DFT results

## amorphous In-Ga-Zn oxide (In:Ga:Zn = 3:2:1), Ga atom (bonded to 5 O; 3.59 Å from the defect) at interstitial H (charge +1; as a hydroxyl; nearest metals Zn at 2.3 Å, In at 2.4 Å, In at 2.6 Å, In at 2.7 Å and In at 3.5 Å)
r2SCAN results
remark: such values missed their lab check; a learned potential made the glass; the sign means little, as η is near 1
⁷¹Ga quadrupole coupling C_Q (eQV_zz/h): 5.8 MHz
asymmetry parameter η of the electric field gradient tensor: 0.99

## O3 on a clean Ge(111) slab with a (2×2) adatom–rest-atom structure, 0.60 intact molecules per nm²
r2SCAN+rVV10 results
remark: at best metastable, as a reacted form is lower in r2SCAN+rVV10; a bond of the surface opens
shortest O-Ge bond length between adsorbate and surface: 1.87 Å
largest O-O bond length change upon adsorption: 0.196 Å